DFT results

ZnMgO2 in Cmmm, (100)-oriented surface, 15.7 Å film / PBE+U (remark: doubtful: it includes the strain energy of another functional's geometry) / specific surface energy 2.86 J/m²
CrB-type CaSi in Cmcm, (001)-oriented surface, 11.7 Å film / PW91 (remark: doubtful: it includes the strain energy of another functional's geometry) / specific surface energy 0.75 J/m²
ScAlN2 in R-3m, (11-20) surface, 9.1 Å film / optB88-vdW (remark: doubtful: it includes the strain energy of another functional's geometry) / specific surface energy 2.89 J/m²
NbW in P21/m, (001) surface, 21.2 Å film / LDA (remark: doubtful: it includes the strain energy of another functional's geometry) / specific surface energy 3.29 J/m²